First-principles data

Formula & Case & Theory & Result \\
\hline
c-Si & $\mathrm{C_{i}}$ defect, net charge: +1, unpaired electrons: 1 & r2SCAN & nearest-neighbor C–Si distance 1.76 Å; k$_{stretch}$(C–Si) for the nearest Si 20.9 eV/Å²; carbon–silicon separation for the 2nd to 3rd closest neighbouring silicon atoms 1.85 Å; radial force constant k$_{r}$ between C and each of the 2nd to 3rd closest neighbouring Si atoms 12.9 eV/Å² \\
4H-SiC & polytype: 4H, site: C_h (hexagonal) & HSE06 & C–Si interatomic distance (3 closest Si neighbours) 1.88 Å; C–Si stretching force constant for the 3 nearest Si neighbors 10.8 eV/Å²; distance between C and its 4th closest Si neighbour 1.89 Å; spring constant along the line from carbon to the 4th closest silicon atom 10.1 eV/Å² \\